Computed values

DFT (LDA) run on PdNi3Si4 [No. 38] (remark: doubtful: it includes the strain energy of another functional's geometry) finished: energy of formation = -0.52 eV per atom